Calculated properties

amorphous indium gallium zinc oxide with an atomic ratio of In:Ga:Zn = 1:3:2, Ga atom (bonded to 4 O at 1.81 to 1.91 Å), pristine, quenched model 4 by HSE06 on r²SCAN geometries (remark: such values missed their lab check; a learned potential made the glass; the sign means little, as η is near 1) → C_Q(⁷¹Ga) -15.5 MHz
MgAl2O4 spinel, Al-site Mo by DD-RSH-CAM → zero-phonon transition energy for electron capture by the q = +1 defect 4.84 eV, relaxation energy for electron capture in charge state +1 1.20 eV, ⟨ħω⟩ (e⁻ capture, initial q = +1) 92 meV, lower bound on the HR factor for electron capture at charge +1 13.0, classical barrier for nonradiative electron capture in the +1 charge state 2.77 eV, PL peak position for radiative electron capture by the +1 charge state 3.64 eV